Calculated properties

reaction Mo(CH2CHCH2)Cp(CO)2* + H* → Mo(CH2CHCH2)(CO)2* + CpH* on Mo(321)
functional: optB88-vdW//rev-vdW-DF2
remark: the same calculation in rev-vdW-DF2 missed its lab check; an adsorbate's ring lies on the surface, and has nearly left its metal; the barrier may be far too high, as the path may not begin at the reactant's lowest pose; only an estimate, as no saddle converged
ΔE‡ from the separately adsorbed reactants: 1.29 eV

low-density amorphous InGaZnO<sub>4</sub> (5.24 g/cm³), O atom (neighbours Zn at 1.83 Å (which has 3 O), Zn at 1.86 Å (4 O), Zn at 1.91 Å (4 O); 2.89 Å from the defect) at an O vacancy (charge +2; the missing O was bonded to 1 In, 1 Ga and 1 Zn; nearest metals Zn at 2.2 Å, Ga at 3.0 Å, Zn at 3.4 Å, In at 3.4 Å and Zn at 3.4 Å), 1 eV line broadening, absolute energy scale set by the measured peak of ZnO
functional: r2SCAN with a full core hole
remark: such values missed their lab check; a learned potential made the glass; the structure isn't a minimum in HSE06; includes a lasting rearrangement of the glass
leading-edge position of the O K-edge XAS at σ<sub>abs</sub> = 0.25 Mb: 531.59 eV
centroid energy of the O K-edge absorption spectrum between 528 and 548 eV: 538.72 eV
X-ray absorption peak energy E<sub>p</sub> (O K edge, 1st of 2 peaks): 535.0 eV
O K-edge XAS peak position (peak 2 of 2): 543.4 eV

Ru (P6<sub>3</sub>/mmc, #194), atomic boron adsorbed on the (0001) surface, unreconstructed, with the A step (close-packed, with a square microfacet), on the vicinal (01-19) surface with terraces 10.5 Å wide on average, between A and B steps in turn, one B per 8.1 Å of step, with B at the step, in an fcc hollow, bonded to 1 Ru of the step's foot and 2 Ru of the terrace
functional: GGA-PBEsol
remark: not checked against measurements; on a coarse k-mesh; may be a saddle
energy relative to the most stable step site: 1.31 eV

2H-WSe<sub>2</sub>, Cl<sub>Se</sub>–O<sub>Se</sub> pair, 2H polytype, at the measured lattice, charge 0, Cs symmetry, local vibrational mode: the 3rd highest of 4
functional: HSE
harmonic wavenumber for a supercell of 72 lattice sites with single-k-point sampling: 499 1/cm

hydroxylated m-ZrO<sub>2</sub>(-111) at a bridging OH coverage of 4.5 nm⁻², C atom (bonded to 2 H, C and Al; C-C 1.53 Å, C-Al 2.01 Å) of intact adsorbed AlEt3, surface coverage 0.75 nm⁻²
functional: r2SCAN ΔSCF on r2SCAN+rVV10 geometries
remark: its lab check passed, but had no case like this; a bond of the surface opens
C 1s core-level binding energy (CLBE, from the surface's pre-adsorption vacuum level, aligned to one measured peak): 287.72 eV

interstitial B at the Σ5 (310)[001] symmetric tilt grain boundary in θ-CuAl2, segregant areal density 1.1 nm^-2
functional: r²SCAN
remark: not checked against measurements; may include another fault beside the boundary
segregation energy from the same sort of site in bulk CuAl<sub>2</sub> (negative if bound) at the most stable site: -0.31 eV

reaction NiCp(NO)* → Ni(Cp)* + NO* on Ni/Si-terminated NiSi(111) precovered with 1.9 (Cp) per nm², slab cell with a surface area of 1.54 nm²
functional: RPBE//rev-vdW-DF2
remark: the clean surface's cell may differ in width
ΔE<sub>TS</sub> relative to the clean surface (gas-phase reference for both): 0.30 eV

hydroxylated α-Al2O3(0001), with 15.3 bridging OH per nm², band of the bend of OH bonded to two Al (the 2nd highest in wavenumber of 7 such; 2 modes per cell) at the reacting site before the step O-H* + (O)2MoF4* → (O)3MoF3* + HF (earlier: MoF6 binds at O-H and loses F as HF, then the grafted group loses F as HF to another O-H), 1.4 nm² cell
functional: GGA-PBEsol
remark: not checked against measurements; rough, from few k-points
IR band intensity per simulation cell (sum over both field directions parallel to the surface): 370 km/mol

Ni substituting for Si at the coincidence interface of Si-terminated NiSi2(111) with O-terminated α-quartz SiO2(0001), one antisite atom per 0.88 nm², matched at 7:4 surface cells, rotated by 19.1°, SiO2 strained by 2.4% and 2.4%
functional: r²SCAN
remark: not checked against measurements; an idealized interface, with no sites tried inside the SiO2; the partner has distorted
segregation energy at the most stable site, relative to a substitutional site in bulk NiSi<sub>2</sub> (negative = favorable segregation): 0.88 eV

reaction Ru(C6H6)(chd)* → Ru(chd)* + C6H6* on Al-terminated RuAl(100) precovered with 4.3 C2H5 per nm², 1.61 nm² cell, chd: 1,3-cyclohexadiene
functional: RPBE//rev-vdW-DF2
remark: the barrier may be too high, as the path starts above the reactants' lowest state; the saddle has no imaginary mode on a rigid slab; the clean surface's value is doubtful
ΔE<sub>TS</sub> relative to the clean surface (gas-phase reference for both): 2.18 eV

a bilayer of MoSiGeN4 (N-Ge-N-Mo-N-Si-N from the bottom) on MoSi2N4 in AbBcBbA CbBaBbC stacking, sites lettered from the bottom, anions in capitals, strained to a common lattice
functional: rev-vdW-DF2 with spin-orbit coupling
remark: not checked against measurements
valence band edge E<sub>v</sub> at the zone centre relative to the vacuum above the top surface: -4.944 eV
contribution of layer 1 from the bottom to the valence band maximum: 98 %
contribution of layer 2 from the bottom to the valence band maximum: 2 %
conduction band edge at K with respect to the vacuum level above the slab: -3.946 eV
layer-projected weight of the conduction band minimum (CBM) on layer 1 from the bottom: 0.00 %
layer-projected weight of the conduction band minimum (CBM) on layer 2 from the bottom: 100 %

amorphous ternary oxide containing gallium and zinc in a mole ratio of 1 to 5, Zn atom (bonded to 4 O at 1.96 to 2.04 Å) (the lower in coupling of 2 such), pristine structure from quench run 5
functional: r2SCAN with semicore states
remark: such values missed their lab check; a learned potential made the glass
C_Q(⁶⁷Zn): 26.7 MHz

gaseous Se(NEt2)(OH), name: (diethylamido)(hydroxo)selenium
functional: binary-encounter-Bethe (BEB) theory on G0W0 levels//ωB97X-D3(BJ)
remark: this method missed its lab check
maximum total electron ionization cross section σ<sub>max</sub>: 20.5 Å²

a shorted capacitor of polar (Pca21) Hf0.5Zr0.5O2 (001) between W(110) electrodes, 8 cation planes thick, ordered alloy, bcc W strained to fit the film, abrupt single-domain model, polarization counted from cubic fluorite, with Hf in place of all the outermost cations at its top interface, polarized away from the top interface
functional: RPBE on r2SCAN+rVV10 geometries
remark: not checked against measurements
out-of-plane electric field in the film (negative when opposite to the polarization): 3.1 MV/cm

clean (001)-oriented C54 TiSi<sub>2</sub> surface, C atom (bonded to H, N and 2 C; one of 2 alike) of intact adsorbed SiH3(NiPr2), surface coverage 0.64 nm⁻²
functional: r2SCAN on r2SCAN+rVV10 geometries
remark: the thin slab distorts; the surface is metastable, as it has a lower form; a bond of the surface opens
ground-state partial charge on C from Bader analysis: 0.43 e
spread of initial-state C 1s binding-energy shifts over like sites (maximum minus minimum): 0.22 eV

pristine NiAl(110), ordered monolayer of the sulfonic acid C18H38O3S (R-SO3H → RSO3* + ½ H2, R = octadecyl), Γ = 4.33 molecules nm⁻², 1/cell
functional: BEEF-vdW on rev-vdW-DF2 geometries
remark: this kind of calculation missed its lab check; such changes were mostly too negative
ΔΦ: -1.32 eV

wurtzite GaN (P63mc), Cd on Ga's site next to interstitial F, charge -1, C1 but nearly Cs symmetry, local vibrational mode: the 7th highest of 8, in a phonon gap
functional: r²SCAN
fraction of the mode's kinetic energy on one N atom 2.27 Å from the defect F atom: 0.40
mode kinetic energy fraction on the defect F: 0.32
kinetic energy distribution (KED) fraction for one gallium atom 1.99 Å from the defect's fluorine: 0.10
fraction of the mode's kinetic energy on one N atom 2.34 Å from the defect F atom: 0.02
inclination to the c axis of the motion of the fluorine atom in the defect: 25 °

insertion channel of the gas-phase SiHCl + HfI<sub>4</sub> reaction leading to Hf(SiHClI)I<sub>3</sub>
functional: ωB97M-V//ωB97X-D3(BJ)
remark: this method missed its lab check on transition metals' reaction enthalpies; the bond is only partly broken in the product
enthalpy change of the reaction at 298 K: -98.9 kJ mol⁻¹
Gibbs free energy of the products relative to the reactants at 100 °C and 1 bar: -42.3 kJ mol⁻¹
Gibbs free energy of the products relative to the reactants at 200 °C and 1 bar: -26.5 kJ mol⁻¹
Gibbs free energy of the products relative to the reactants at 300 °C and 1 bar: -10.9 kJ mol⁻¹
Gibbs free energy of the products relative to the reactants at 400 °C and 1 bar: 4.7 kJ mol⁻¹

one N atom on a suspended h-BN monolayer with a V_B whose 3 rim atoms are O-substituted, at its landing site
functional: rev-vdW-DF2 on r2SCAN+rVV10 geometries
net spin magnetic moment μ<sub>s</sub>: 3 μB

rs-GaN with 12.5 cation% Be and 12.5 cation% Ti, zero pressure, one Ga<sub>36</sub>Be<sub>6</sub>Ti<sub>6</sub>N<sub>48</sub> SQS
functional: r²SCAN
remark: not checked against measurements
lattice parameter a: 4.222 Å

[Ge(H<sub>3</sub>SiO<sub>4</sub>)<sub>2</sub>(OH)<sub>3</sub>]⁻ dissolved in water, trigonal bipyramidal, singlet, ligand bound by 2 O, protonated at O ×6; ligand, in any protonation state: silicate
functional: B3LYP-D4/C-PCM with no outer waters
maximum harmonic frequency ω<sub>max</sub>: 3815 1/cm

RuTi (Pm-3m, #221), vacancy-mediated migration of Na, Ru-site species + V_Ru pair, chemical-potential range cut off by elemental precipitation or spontaneous vacancies, stability against other compounds not imposed
functional: optB86b-vdW on r2SCAN geometries
remark: the same calculation in r2SCAN missed its lab check; an upper bound; diffusion in real samples may be far faster
activation energy for diffusion including vacancy formation in the ruthenium-rich limit: 6.51 eV
activation energy for diffusion including vacancy formation in the titanium-rich limit: 4.98 eV

α-cristobalite SiO<sub>2</sub>(101) surface with 2.4 OSi(CH3)3 and 2.4 OH groups per nm², Si atom (in a molecule with no bond to the surface; bonded to 3 O and C) of intact adsorbed (3-aminopropyl)triethoxysilane, surface coverage 0.61 nm⁻²
functional: HSE06 ΔSCF on r2SCAN+rVV10 geometries
remark: its lab check passed, but had no case like this; one of several forms of this termination
Si 2p3/2 core-level binding energy (CLBE, from the surface's pre-adsorption vacuum level, aligned to one measured peak): 106.54 eV
binding energy offset of the silicon 2p3/2 photoemission peak from the substrate's own peak: -1.33 eV

unsupported (001) nanosheet comprising 2 cationic layers of t-Hf<sub>0.5</sub>Zr<sub>0.5</sub>O<sub>2</sub> (P42/nmc), hkl relative to a 3.6 Å × 3.6 Å × 5.2 Å cell, alternating Hf and Zr cation planes, each surface covered with 2 H<sub>2</sub>O per 26 Å² cell
functional: r2SCAN+rVV10
remark: not checked against measurements; it may have no barrier to the lower form; sensitive to the arrangement of H; only metastable
average bond length of 2-fold coordinated O at the surface with the lower vacuum level: 2.06 Å
average Bader charge of O bonded to 2 cations at the surface with the lower vacuum level: -1.29 e
average bond length of 4-fold coordinated O at the surface with the lower vacuum level: 2.20 Å
average Bader charge of O bonded to 4 cations at the surface with the lower vacuum level: -1.33 e
mean bond length of OH with 2 nearest-neighbour cations at the face of lower vacuum energy: 2.25 Å
average Bader charge of OH bridging 2 cations on the termination with the lower vacuum level: -0.70 e